DFT results

WGeSiO₆ in #3 by rev-vdW-DF2 => smallest first-neighbour distance of tungsten 1.751 Å, maximum distance from W to its first-shell neighbors 1.847 Å
W₂MoS₅Se in #8 by PBE+D3(BJ) => smallest first-neighbour distance of tungsten 2.393 Å, maximum distance from W to its first-shell neighbors 2.528 Å
TaW₆ in #12 by r2SCAN => smallest first-neighbour distance of tungsten 2.732 Å, maximum distance from W to its first-shell neighbors 2.781 Å
SnWSe₄ in #10 by rev-vdW-DF2 => smallest first-neighbour distance of tungsten 2.509 Å, maximum distance from W to its first-shell neighbors 2.578 Å
Ti2WSi2Ge4 in C2 by r2SCAN => smallest first-neighbour distance of tungsten 2.604 Å, maximum distance from W to its first-shell neighbors 2.800 Å
WMoO₆ in #103 by PBEsol (remark: doubtful) => smallest first-neighbour distance of tungsten 1.750 Å
AlWMo₂ in #10 by r2SCAN => smallest first-neighbour distance of tungsten 2.709 Å, maximum distance from W to its first-shell neighbors 2.732 Å
WReS₄ in #11 by r2SCAN+D3(BJ) => smallest first-neighbour distance of tungsten 2.386 Å, maximum distance from W to its first-shell neighbors 2.755 Å
Ta4WTiC6 in C2/m by r2SCAN => smallest first-neighbour distance of tungsten 2.210 Å, maximum distance from W to its first-shell neighbors 2.245 Å
WMoN₂ in #12 by PBE => smallest first-neighbour distance of tungsten 2.157 Å, maximum distance from W to its first-shell neighbors 2.196 Å
Ta2NbW2C5 in C2/m by r2SCAN => smallest first-neighbour distance of tungsten 2.143 Å, maximum distance from W to its first-shell neighbors 2.324 Å
Ta₂WS₆ in #8 by PBE+D3(BJ) => smallest first-neighbour distance of tungsten 2.418 Å, maximum distance from W to its first-shell neighbors 2.422 Å
W₄SeTe₇ in #6 by PBE+D3(BJ) => smallest first-neighbour distance of tungsten 2.636 Å, maximum distance from W to its first-shell neighbors 2.875 Å
WMo₂N₃ in #12 by r2SCAN => smallest first-neighbour distance of tungsten 2.156 Å, maximum distance from W to its first-shell neighbors 2.176 Å
TaWC₂ in #12 by PBEsol => smallest first-neighbour distance of tungsten 2.145 Å, maximum distance from W to its first-shell neighbors 2.267 Å
WMo₅N₆ in #12 by PBEsol => smallest first-neighbour distance of tungsten 2.147 Å, maximum distance from W to its first-shell neighbors 2.151 Å
HfWTi₂Si₄ in #6 by r2SCAN => smallest first-neighbour distance of tungsten 2.556 Å, maximum distance from W to its first-shell neighbors 2.684 Å
WMo3STe7 in Pm by r2SCAN+D3(BJ) => smallest first-neighbour distance of tungsten 2.577 Å, maximum distance from W to its first-shell neighbors 2.951 Å
W₄MoN₅ in #8 by r2SCAN => smallest first-neighbour distance of tungsten 2.138 Å, maximum distance from W to its first-shell neighbors 2.214 Å
WGeSi in #8 by LDA => smallest first-neighbour distance of tungsten 2.549 Å, maximum distance from W to its first-shell neighbors 2.727 Å
BaCaW₂O₈ in #82 by PBEsol (remark: doubtful) => smallest first-neighbour distance of tungsten 1.783 Å
W3MoTe8 in Pm by PBE+D3(BJ) => smallest first-neighbour distance of tungsten 2.713 Å, maximum distance from W to its first-shell neighbors 2.851 Å
W₇Mo in #12 by r2SCAN => smallest first-neighbour distance of tungsten 2.741 Å, maximum distance from W to its first-shell neighbors 2.745 Å
alpha-WO₃ in #129, [001], [110] shear strain component = +4.5% by PBE (remark: doubtful) => smallest first-neighbour distance of tungsten 1.768 Å